## rocksalt NbC
DFT (PBE) results
E$_{f}$: -0.6 eV atom⁻¹
experiment: formation enthalpy -33.6 kcal/mol (NaCl type, 298 K)

## D019 LaAl$_{3}$, (0001) face, 9.2 Å film
DFT (PBEsol) results
remark: doubtful
electronic DOS in a window of about ±0.2 eV centered on the Fermi energy: 0.557 states/eV per atom